PBEsol predicts that CdZnC4N4S4 (No. 82) (+1.2% biaxial strain in the (001) plane) has an energy relative to the unstrained structure of 0.299 meV per atom and a mean in-plane stress σ_∥ (positive = tensile) of 0.208 GPa.

LDA gives W2MoSi6 (C222) (-1.2% biaxial strain in the (010) plane) an energy relative to the unstrained structure of 6.601 meV per atom and a mean in-plane stress σ_∥ (positive = tensile) of -6.735 GPa.

AM05 predicts that AlN (+0.75% biaxial strain in the (0001) plane) has an energy relative to the unstrained structure of 1.593 meV per atom and a mean in-plane stress σ_∥ (positive = tensile) of 3.254 GPa.

r2SCAN predicts that LaIr3Si2 (No. 191) (-1% biaxial strain in the (0001) plane) has an energy relative to the unstrained structure of 4.237 meV per atom and a mean in-plane stress σ_∥ (positive = tensile) of -3.972 GPa.